When In on Ga's site next to Sn on Ga's site in zinc-blende GaAs (space group F-43m) is calculated with DFT-r2SCAN, the E(d = 5.67 Å) − E(nearest pair) for q = +1 (lowest found) is -0.01 eV. When a H interstitial (H_i) in Zn2GeSiN4 (space group No. 82) is calculated with DFT-HSE06, the (+/-) transition level above the valence band is 3.32 eV and the (+/-) transition level below the conduction band is 0.68 eV. When the (0001) surface of MnWO3 (space group R-3) (ending in Mn over 3 O) is calculated with r2SCAN+U, the surface formation energy is 0.7 J/m2. We ran DFT-r2SCAN on the (114) surface of KLi3PbO4 (space group P-1) (ending in KLi3PbO4 over KLi3PbO4) and found that its energy of filled surface states above the top of the valence band is 1.65 eV, its unoccupied surface-state position below the conduction band edge is 0.27 eV and its scalar surface stress ½ Tr f (positive if tensile) is 0.6 N/m. When the neutral Zr vacancy (V_Zr) in copper zirconium telluride (Cu2ZrTe3) (space group No. 12) (Zr-rich limit) is calculated with r2SCAN+rVV10, the E_form is 4.4 eV. When the (100) surface of yttrium chromium sulfide (Y2CrS4) (space group No. 29) (outermost layer S, subsurface 2 S) is calculated with DFT-r2SCAN, the outward displacement of the outermost S atoms relative to the slab centre is -0.17 Å. We ran DFT-r2SCAN on the (100) surface of SrGa2O4 (space group P21/c) (ending in O over Sr) and found that its calculated electronic band gap of the surface is 3.14 eV. We ran DFT-HSE06 on B on Si's site next to interstitial C in 4H-SiC (space group P63mc) and found that its binding energy E_b (B_Si^- + C_i^2+ -> (B_Si–C_i)^+, > 0 is attractive) is 4.10 eV, its binding energy E_b (B_Si^- + C_i^+ -> (B_Si–C_i)^0, > 0 is attractive) is 3.29 eV and its binding energy E_b (B_Si^- + C_i^0 -> (B_Si–C_i)^-, > 0 is attractive) is 2.17 eV. We ran DFT-r2SCAN on the (10-10) surface of bismuth scandium tungsten oxide (BiScWO6) (space group No. 163) (outermost layer Sc (out of ScW), subsurface 2 O, 2 O, W (out of ScW) and 2 O) and found that its surface formation energy is 0.9 J/m2. We ran DFT-r2SCAN on the (100) surface of titanium vanadium nitride (TiV3N4) (space group No. 221) (outermost layer V2N2, subsurface TiVN2 and, on the other side, outermost layer TiVN2, subsurface V2N2) and found that its mean surface energy γ is 1.43 J/m2 and its average isotropic surface stress (positive = tensile) is 4.3 N/m. We ran r2SCAN+rVV10 on Fr4ReN3 (space group C2/c) and found that its E above hull is 0.0 meV per atom, its density is 7.62 g/cc and its E_form (SOC) is -0.317 eV atom⁻¹. When the (010) surface of Rb2UO2Cl4·2H2O (space group No. 2) (outermost layer Cl, subsurface H, from the bulk band edges) is calculated with DFT-HSE06, the conduction band minimum below the vacuum level is 3.8 eV.